ωB97X-D3(BJ) run on gaseous SbH2Ph⁻, doublet, anion of: dihydrido(phenyl)antimony (remark: the ion is at best metastable) finished: Hirshfeld partial charge on antimony = -0.23 e, Hirshfeld charge of the least positive terminal H on the central Sb = -0.18 e, max. Hirshfeld charge per terminal H on central Sb = -0.11 e, Hirshfeld charge on the phenyl ligand = -0.48 e, Hirshfeld spin density on Sb = 0.57, lowest spin population from Hirshfeld analysis for a terminal hydrogen attached to the antimony centre = 0.03